r2SCAN run on trigonal KCuRe2O8 (space group P-3) finished: mean Bader atomic volume of potassium = 19.4 Å3, mean Bader atomic volume of copper = 9.7 Å3, mean Bader atomic volume of rhenium = 12.4 Å3, mean Bader atomic volume of oxygen = 17.2 Å3
r2SCAN run on orthorhombic Sr2AgN (space group Cmcm) finished: mean Bader atomic volume of strontium = 20.3 Å3, mean Bader atomic volume of silver = 34.6 Å3, mean Bader atomic volume of nitrogen = 21.6 Å3
r2SCAN run on tetragonal Mg4P2O (space group I4/mmm) finished: electron effective mass in the ab plane = 0.38 m_e, electron m* (∥ c) = 0.29 m_e
r2SCAN run on tetragonal Pd7InBi2P2 (space group I4/mmm) finished: V/N = 19.1 A^3/atom
r2SCAN run on trigonal SrPdPt2Si2 (space group P-3m1) finished: first-neighbor distance r(Pt–Si) = 2.42 Å, first-neighbor distance r(Pd–Si) = 2.73 Å, first-neighbor distance r(Sr–Pt) = 3.35 Å
r2SCAN+rVV10 run on CaSnS3 (space group P21/c) finished: average QTAIM charge of Ca = 1.53 e, average QTAIM charge of Sn = 1.58 e, average QTAIM charge of S = -1.04 e
r2SCAN+rVV10 shifted to the HSE06 gap run on triclinic C16H14Cu2I2S2 (space group P-1) finished: static index of refraction (electronic only) = 1.92, high-frequency dielectric constant = 3.69, index of refraction at 589 nm = 1.98, birefringence in the long-wavelength limit = 0.127, Δn(589 nm) = 0.146, ν_d = 20
r2SCAN run on RhPt2Ge4 (space group R-3m) finished: ρλ along the worst axis = 20.2 ×10⁻¹⁶ Ω m²
r2SCAN run on W2Ru5ZnB2 (space group P4/mbm) finished: boron 2p occupation number per atom = 2.5, centroid of the occupied B 2p PDOS (E_F = 0) = -4.84 eV
HSE06 run on tavorite-type iron(III) hydroxide sulfate (space group C2/c) finished: calculated E_g (direct) = 3.86 eV
r2SCAN run on tetragonal NpNi2Ge2 (space group I4/mmm) finished: DOS at the Fermi level (SOC included) = 0.75 per eV per atom
HSE06 run on triclinic C14H10N4O6Zn (space group P-1) finished: calculated band gap E_g = 4.04 eV